First-principles data

- AlAs (F-43m) with O on 1.56% of the As sites (3.4×10²⁰ cm⁻³), periodic array of neutral dopants, at the undoped r2SCAN lattice, site symmetry 3m, no spin-orbit coupling: LAK on r²SCAN geometries (remark: not checked against measurements; one dopant per cell can't show mixed charge states) number of mobile carriers per dopant in the bands of the host 0.00
- zinc-blende GaP [F-43m], P on Ga's site, charge -1, spin 1/2, about C3v symmetry, nucleus: P with 1 P at 2.29 Å and 3 Ga at 2.35 to 2.36 Å, 2.29 Å from the atom with the most spin, mean of 3 alike: PBEsol on HSE06 geometries Voronoi atomic spin population ρ 0.109 electrons